First-principles data

amorphous Ta68Si13Ti13Ga6 oxide by r2SCAN+rVV10 (remark: a learned potential made the glass; this method failed its lab check; its conductivities tend to be low) -> Allen–Feldman (AF) thermal conductivity at room temperature 0.671 W m-1 K-1, heat diffusivity at room temperature 0.312 mm²/s
amorphous Al68Si32 oxynitride with 31% N by r2SCAN+rVV10 (remark: a learned potential made the glass; this method failed its lab check; its conductivities tend to be low) -> Allen–Feldman (AF) thermal conductivity at room temperature 1.39 W m-1 K-1, heat diffusivity at room temperature 0.608 mm²/s